At the LAK on r²SCAN geometries level, an O atom (neighbours Zn at 2.00 Å (which has 4 O), Zn at 2.02 Å (4 O), Zn at 2.08 Å (4 O), In at 2.15 Å (5 O); 2.62 Å from the defect) at interstitial H (charge -1; as H on metal; nearest metals Zn at 1.8 Å, In at 1.9 Å, Zn at 2.7 Å, Ga at 2.7 Å and In at 2.8 Å) in low-density amorphous structure of InGaZnO4 at 5.24 grams per cubic centimetre (remark: such values missed their lab check; a learned potential made the glass; usually not the lowest form at this charge; includes a lasting rearrangement of the glass) shows a C_Q(¹⁷O) of -1.20 MHz and a quadrupole asymmetry parameter η of 0.77.